Computed values

SevenNet-l3i5 (machine-learned potential) run on KNaTa2Se6 in P4/mmm finished: frequency of the lowest Γ-point optical mode (negative values denote imaginary frequencies) = -91.28 cm⁻¹
DFT-PBE run on HgMgS2 in P3m1 finished: frequency of the lowest Γ-point optical mode (negative values denote imaginary frequencies) = 48.20 cm⁻¹
AM05 run on In₂O in Pn3̄m finished: frequency of the lowest Γ-point optical mode (negative values denote imaginary frequencies) = -89.98 cm⁻¹
PET-MAD-S 1.6 (machine-learned potential) run on TaTiMo₂ in P2/m finished: frequency of the lowest Γ-point optical mode (negative values denote imaginary frequencies) = 125.2 cm⁻¹
DFT (LDA) run on graphite (C) in P63/mmc, +2% biaxial strain in the (0001) plane (remark: doubtful) finished: frequency of the lowest Γ-point optical mode (negative values denote imaginary frequencies) = -62.11 cm⁻¹
DFT-PBE run on AlGaP2 in P3m1 finished: frequency of the lowest Γ-point optical mode (negative values denote imaginary frequencies) = 66.84 cm⁻¹, ⟨ε∞⟩ = 9.267, n∞ (orientational average) = 3.044
GFN1-xTB (tight binding) run on SnSi₅ in P3m1, (0001) plane strained biaxially by +2.4% finished: frequency of the lowest Γ-point optical mode (negative values denote imaginary frequencies) = 53.21 cm⁻¹
DFT-PBEsol run on YNbO₄ in P2/c, (010) plane strained biaxially by +1% finished: frequency of the lowest Γ-point optical mode (negative values denote imaginary frequencies) = 142.8 cm⁻¹, ⟨ε∞⟩ = 4.984, n∞ (orientational average) = 2.233